With HSE06 hybrid DFT, we obtain for aluminum-site germanium (next to 6 Al, 1 Co, 1 Cu and 4 W) in W$_4$CoCuAl$_{10}$ intermetallic [Pmmm] (10% Ge doping) a DOS within ~0.4 eV of E$_F$ of 0.196 states/eV per atom, a DOS spin polarization near E$_F$ of -8.54 %, a total spin moment per cell of 1.897 μ_B and a maximum site-projected spin moment of 1.880 μ_B.

Calculations on Cs2RbK2LiBi2 [R3m] with DFT (PBEsol) (remark: doubtful) yield a static dielectric constant ε$_0$ of 15.9.